First-principles data

Formula & Symmetry & Case & Theory & Remark & Result \\
\hline
Ba3AlSn2O9 & P-3m1 & neutral barium vacancy (site 1 of 2), supercell of 30 atoms & r2SCAN+SOC & - & D(E) averaged from about 0.4 eV below to about 0.4 eV above EF 0.746 states/eV per atom \\
KInS & Cmcm & Se substituting for S, 1 in 12 & r2SCAN & - & lattice parameter a 3.970 Å; length of lattice vector b 14.91 Å; lattice constant c 6.085 Å; mean distance between the dopant and its 2 nearest neighbours 2.709 Å; lattice volume change on a per-atom basis 0.924 % \\
(0001)-oriented EuHg3 surface & P6_3/mmc & 5.0 Å thick film & r2SCAN+SOC & not the ground state & theoretical energy band gap 0.0 eV \\
ZrTiSe2S2 & P2/m & - & GFN1-xTB (tight binding) & doubtful: it includes the strain energy of another functional's geometry & alloy formation enthalpy from the P2/m parent compounds ZrTiSe4 and ZrTiS4 -55.35 meV/atom \\